Simulation summary

Within TASK on r2SCAN geometries, α-Ga2O3 (R-3c) with Ge on 1.56% of the Ga sites (6.5×10²⁰ cm⁻³) (periodic array of neutral dopants, at the undoped r2SCAN lattice, no spin-orbit coupling) (remark: not checked against measurements) is found to have a shift of the valence band edge on doping (aligned at the host's cores) of -0.019 eV, a spectral weight kept by the valence band edge of 98 %, a share of the valence band edge on Ge of 0.0 %, a shift of the conduction band edge on doping (aligned at the host's cores) of -0.090 eV, a spectral weight kept by the conduction band edge of 98 % and a share of the conduction band edge on Ge of 2.3 %. Within HSE06 on r2SCAN geometries, ZnSe (F-43m) with Cl on 3.12% of the Se sites (6.9×10²⁰ cm⁻³) (periodic array of neutral dopants, at the undoped r2SCAN lattice, no spin-orbit coupling) (remark: not checked against measurements) is found to have a shift of the valence band edge on doping (aligned at the host's cores) of -0.078 eV, a spectral weight kept by the valence band edge of 97 %, a share of the valence band edge on Cl of 0.6 %, a shift of the conduction band edge on doping (aligned at the host's cores) of -0.159 eV, a spectral weight kept by the conduction band edge of 98 % and a share of the conduction band edge on Cl of 1.5 %. Within LAK on r2SCAN+rVV10 geometries, the 2H polytype of WSe$_{2}$ (P63/mmc) with rhenium replacing 12.5% of the tungsten (2.0×10²¹ dopant atoms per cm³) (3D bulk layered phase, charge-neutral ordered dopants, undoped r2SCAN+rVV10 cell, mm2 dopant site, no spin-orbit) (remark: not checked against measurements; another form is close in energy, and other methods may prefer it; its carriers are neither clearly free nor bound) is found to have a shift of the valence band edge on doping (aligned at the host's cores) of -0.114 eV, a spectral weight kept by the valence band edge of 93 %, a share of the valence band edge on Re of 8.0 % and a spin splitting of the valence band edge (minority minus majority) of 0.074 eV. Within r2SCAN, InAlP$_{2}$:S (space group P-4m2) with S substituting 1.56% of P, [S_P] = 3.4×10²⁰ cm⁻³ (non-SOC calculation, ordered alloy host at its undoped r2SCAN lattice constants, periodic neutral impurity array) (remark: not checked against measurements) is found to have a shift of the valence band edge on doping (aligned at the host's cores) of -0.023 eV, a spectral weight kept by the valence band edge of 98 %, a share of the valence band edge on S of 0.3 %, a shift of the conduction band edge on doping (aligned at the host's cores) of -0.040 eV, a spectral weight kept by the conduction band edge of 87 % and a share of the conduction band edge on S of 2.9 %. Within r2SCAN, α-Ga$_{2}$O$_{3}$ (R-3c) doped with Ti on 3.12% of the Ga sites (1.3×10²¹ cm⁻³) (periodic neutral dopants, r2SCAN lattice of the undoped material, dopant site symmetry 1, SOC not included) (remark: not checked against measurements; another form is close in energy, and other methods may prefer it; dopant states pin the Fermi level, so the carrier count is an estimate) is found to have a shift of the valence band edge on doping (aligned at the host's cores) of -0.021 eV, a spectral weight kept by the valence band edge of 97 %, a share of the valence band edge on Ti of 0.2 %, a spin splitting of the valence band edge (minority minus majority) of 0.003 eV, a shift of the conduction band edge on doping (aligned at the host's cores) of 0.100 eV and a spectral weight kept by the conduction band edge of 97 %. magnesium-doped GaP (F-43m) with a dopant concentration of 7.7×10²⁰ atoms/cm³ (3.12% of the gallium replaced) (periodically repeated neutral dopants, lattice constants fixed at the undoped r2SCAN values, no SOC) was studied in HSE06 on r2SCAN geometries (remark: not checked against measurements), where its shift of the valence band edge on doping (aligned at the host's cores) equals 0.086 eV, its spectral weight kept by the valence band edge equals 97 %, its share of the valence band edge on Mg equals 0.5 %, its shift of the conduction band edge on doping (aligned at the host's cores) equals 0.053 eV, its spectral weight kept by the conduction band edge equals 98 % and its share of the conduction band edge on Mg equals 0.3 %. Within HSE06 on r2SCAN geometries, MgZnO$_{2}$ in space group Pmc2₁ doped to 2.6×10²¹ cm⁻³ with Nb on the Mg sublattice (12.5% of sites) (non-SOC calculation, ordered alloy host at its undoped r2SCAN lattice constants, periodic neutral impurity array) (remark: not checked against measurements) is found to have a shift of the valence band edge on doping (aligned at the host's cores) of -0.154 eV, a spectral weight kept by the valence band edge of 90 %, a share of the valence band edge on Nb of 0.6 %, a shift of the conduction band edge on doping (aligned at the host's cores) of -0.363 eV, a spectral weight kept by the conduction band edge of 87 % and a share of the conduction band edge on Nb of 8.7 %. Within r2SCAN, the F-43m phase of SiGe with Cd-for-Ge substitution at 6.25% of the Ge positions (doping level 1.5×10²¹ cm⁻³) (non-SOC calculation, ordered alloy host at its undoped r2SCAN lattice constants, periodic neutral impurity array) (remark: not checked against measurements) is found to have a shift of the valence band edge on doping (aligned at the host's cores) of 0.503 eV, a spectral weight kept by the valence band edge of 73 %, a share of the valence band edge on Cd of 12 %, a shift of the conduction band edge on doping (aligned at the host's cores) of 0.172 eV, a spectral weight kept by the conduction band edge of 95 % and a share of the conduction band edge on Cd of 2.7 %. In2O3 (Ia-3) with La on 1.56% of the In sites (4.8×10²⁰ cm⁻³) (periodic array of neutral dopants, site beside 6 O, at the undoped r2SCAN lattice, site symmetry 2, no spin-orbit coupling) was studied in TASK on r2SCAN geometries (remark: not checked against measurements; another form is close in energy, and other methods may prefer it), where its shift of the valence band edge on doping (aligned at the host's cores) equals -0.009 eV, its spectral weight kept by the valence band edge equals 98 %, its share of the valence band edge on La equals 1.4 %, its shift of the conduction band edge on doping (aligned at the host's cores) equals 0.057 eV, its spectral weight kept by the conduction band edge equals 97 % and its share of the conduction band edge on La equals 0.2 %. Within LAK on r2SCAN+rVV10 geometries, 2H-MoSe2 (P63/mmc) with Cl on 1.56% of the Se sites (5.0×10²⁰ cm⁻³) (bulk layered crystal, periodic array of neutral dopants, at the undoped r2SCAN+rVV10 lattice, site symmetry 3m, no spin-orbit coupling) (remark: not checked against measurements; another form is close in energy, and other methods may prefer it) is found to have a shift of the valence band edge on doping (aligned at the host's cores) of -0.021 eV, a spectral weight kept by the valence band edge of 99 %, a share of the valence band edge on Cl of 0.1 %, a shift of the conduction band edge on doping (aligned at the host's cores) of -0.073 eV, a spectral weight kept by the conduction band edge of 57 % and a share of the conduction band edge on Cl of 2.4 %. Within HSE06 on r2SCAN+rVV10 geometries, 2H-phase MoSe$_{2}$ (P63/mmc) with 4.17% W-for-Mo substitution (dopant concentration 6.7×10²⁰ cm⁻³) (layered crystal in bulk form, neutral dopant superlattice, r2SCAN+rVV10 cell parameters of the undoped host, SOC excluded) (remark: not checked against measurements) is found to have a shift of the valence band edge on doping (aligned at the host's cores) of 0.002 eV, a spectral weight kept by the valence band edge of 100 %, a share of the valence band edge on W of 2.2 %, a shift of the conduction band edge on doping (aligned at the host's cores) of 0.005 eV, a spectral weight kept by the conduction band edge of 99 % and a share of the conduction band edge on W of 1.1 %. BP (F-43m) with Ge on 3.12% of the B sites (1.3×10²¹ cm⁻³) (periodic array of neutral dopants, at the undoped r2SCAN lattice, no spin-orbit coupling) was studied in TASK on r2SCAN geometries (remark: not checked against measurements), where its shift of the valence band edge on doping (aligned at the host's cores) equals -0.027 eV, its spectral weight kept by the valence band edge equals 99 %, its share of the valence band edge on Ge equals 1.9 %, its shift of the conduction band edge on doping (aligned at the host's cores) equals -0.129 eV, its spectral weight kept by the conduction band edge equals 97 % and its share of the conduction band edge on Ge equals 4.6 %. BP (F-43m) with O on 1.56% of the P sites (6.7×10²⁰ cm⁻³) (periodic array of neutral dopants, at the undoped r2SCAN lattice, site symmetry 3m, no spin-orbit coupling) was studied in LAK on r2SCAN geometries (remark: not checked against measurements), where its shift of the valence band edge on doping (aligned at the host's cores) equals -0.052 eV, its spectral weight kept by the valence band edge equals 91 %, its share of the valence band edge on O equals 1.0 %, its spin splitting of the valence band edge (minority minus majority) equals 0.024 eV, its shift of the conduction band edge on doping (aligned at the host's cores) equals -0.028 eV and its spectral weight kept by the conduction band edge equals 57 %. cadmium-doped 4H-SiC (P6_3mc) containing 1.3×10²¹ cm⁻³ of substitutional Cd_C (2.78% of that sublattice) (periodically repeated neutral dopants, h site coordinated by 4 Si, r2SCAN lattice constants of the pristine host, site symmetry 3m, no SOC) was studied in TASK on r2SCAN geometries (remark: not checked against measurements; another form is close in energy, and other methods may prefer it), where its shift of the valence band edge on doping (aligned at the host's cores) equals -0.157 eV, its spectral weight kept by the valence band edge equals 83 %, its share of the valence band edge on Cd equals 0.5 %, its shift of the conduction band edge on doping (aligned at the host's cores) equals 0.093 eV, its spectral weight kept by the conduction band edge equals 80 % and its share of the conduction band edge on Cd equals 9.5 %. GaSb (F-43m) with S on 3.12% of the Sb sites (5.5×10²⁰ cm⁻³) (periodic array of neutral dopants, at the undoped r2SCAN+rVV10 lattice, no spin-orbit coupling) was studied in r2SCAN (remark: not checked against measurements), where its shift of the valence band edge on doping (aligned at the host's cores) equals -0.083 eV, its spectral weight kept by the valence band edge equals 95 %, its share of the valence band edge on S equals 1.1 %, its shift of the conduction band edge on doping (aligned at the host's cores) equals -0.171 eV, its spectral weight kept by the conduction band edge equals 94 % and its share of the conduction band edge on S equals 2.5 %. heavily Sn-doped InN (P6₃mc) at a doping level of 8.9×10²⁰ cm⁻³ (2.78% of In replaced) (periodically repeated neutral dopants, lattice constants fixed at the undoped r2SCAN values, no SOC) was studied in r2SCAN (remark: not checked against measurements), where its shift of the valence band edge on doping (aligned at the host's cores) equals -0.034 eV, its spectral weight kept by the valence band edge equals 96 % and its share of the valence band edge on Sn equals 0.2 %. rutile GeO2 (P42/mnm) with Ta on 4.17% of the Ge sites (1.5×10²¹ cm⁻³) (periodic array of neutral dopants, at the undoped r2SCAN lattice, no spin-orbit coupling) was studied in TASK on r2SCAN geometries (remark: not checked against measurements), where its shift of the valence band edge on doping (aligned at the host's cores) equals -0.023 eV, its spectral weight kept by the valence band edge equals 99 %, its share of the valence band edge on Ta equals 0.1 %, its spin splitting of the valence band edge (minority minus majority) equals -0.004 eV, its shift of the conduction band edge on doping (aligned at the host's cores) equals 0.193 eV and its spectral weight kept by the conduction band edge equals 87 %. Within r2SCAN, cubic diamond (Fd-3m) with 0.781% substitution of C by Sb (dopant density 1.4×10²¹ cm⁻³) (periodically repeated neutral dopants, lattice constants fixed at the undoped r2SCAN values, no SOC) (remark: not checked against measurements) is found to have a shift of the valence band edge on doping (aligned at the host's cores) of 0.068 eV, a spectral weight kept by the valence band edge of 93 %, a share of the valence band edge on Sb of 4.4 %, a shift of the conduction band edge on doping (aligned at the host's cores) of -0.114 eV, a spectral weight kept by the conduction band edge of 96 % and a share of the conduction band edge on Sb of 7.4 %. AlSb (F-43m) with Cd on 1.56% of the Al sites (2.7×10²⁰ cm⁻³) (periodic array of neutral dopants, at the undoped r2SCAN+rVV10 lattice, no spin-orbit coupling) was studied in TASK on r2SCAN geometries (remark: not checked against measurements), where its shift of the valence band edge on doping (aligned at the host's cores) equals 0.087 eV, its spectral weight kept by the valence band edge equals 86 %, its share of the valence band edge on Cd equals 2.4 %, its shift of the conduction band edge on doping (aligned at the host's cores) equals 0.023 eV, its spectral weight kept by the conduction band edge equals 99 % and its share of the conduction band edge on Cd equals 0.4 %. Si-doped GaAlAs$_{2}$ (P-4m2, 3.12% of As sites substituted, 6.8×10²⁰ cm⁻³) (non-SOC calculation, ordered alloy host at its undoped r2SCAN lattice constants, periodic neutral impurity array) was studied in r2SCAN (remark: not checked against measurements), where its shift of the valence band edge on doping (aligned at the host's cores) equals 0.119 eV, its spectral weight kept by the valence band edge equals 94 %, its share of the valence band edge on Si equals 5.2 %, its shift of the conduction band edge on doping (aligned at the host's cores) equals 0.057 eV, its spectral weight kept by the conduction band edge equals 98 % and its share of the conduction band edge on Si equals 0.4 %. heavily lead-doped AlN (P63mc, 2.78% of the aluminum replaced, 1.3×10²¹ dopant atoms/cm³) (periodically repeated neutral dopants, lattice constants fixed at the undoped r2SCAN values, no SOC) was studied in HSE06 on r2SCAN geometries (remark: not checked against measurements), where its shift of the valence band edge on doping (aligned at the host's cores) equals -0.002 eV, its spectral weight kept by the valence band edge equals 80 %, its share of the valence band edge on Pb equals 1.9 % and its spin splitting of the valence band edge (minority minus majority) equals 0.094 eV. Within r2SCAN, cubic diamond (Fd-3m) with 0.781% substitution of C by Ge (dopant density 1.4×10²¹ cm⁻³) (periodically repeated neutral dopants, lattice constants fixed at the undoped r2SCAN values, no SOC) (remark: not checked against measurements) is found to have a shift of the valence band edge on doping (aligned at the host's cores) of 0.126 eV, a spectral weight kept by the valence band edge of 91 %, a share of the valence band edge on Ge of 4.1 %, a shift of the conduction band edge on doping (aligned at the host's cores) of -0.007 eV, a spectral weight kept by the conduction band edge of 98 % and a share of the conduction band edge on Ge of 2.2 %. hexagonal wurtzite-phase CdSe, space group P6₃mc (No. 186), with Ga on 6.25% of the Cd sites (1.1×10^21 cm^-3) (regular array of uncharged dopant atoms, r2SCAN+rVV10-optimized cell of the undoped host, spin-orbit effects omitted) was studied in r2SCAN (remark: not checked against measurements), where its shift of the valence band edge on doping (aligned at the host's cores) equals -0.059 eV, its spectral weight kept by the valence band edge equals 92 %, its share of the valence band edge on Ga equals 0.2 %, its shift of the conduction band edge on doping (aligned at the host's cores) equals -0.288 eV, its spectral weight kept by the conduction band edge equals 84 % and its share of the conduction band edge on Ga equals 13 %. Si (Fd-3m) with N on 0.463% of the Si sites (2.3×10²⁰ cm⁻³) (periodic array of neutral dopants, at the undoped r2SCAN lattice, site symmetry 3m, no spin-orbit coupling) was studied in r2SCAN (remark: not checked against measurements; another form is close in energy, and other methods may prefer it), where its shift of the valence band edge on doping (aligned at the host's cores) equals -0.005 eV, its spectral weight kept by the valence band edge equals 93 %, its share of the valence band edge on N equals 0.6 %, its spin splitting of the valence band edge (minority minus majority) equals -0.011 eV, its shift of the conduction band edge on doping (aligned at the host's cores) equals 0.001 eV and its spectral weight kept by the conduction band edge equals 83 %.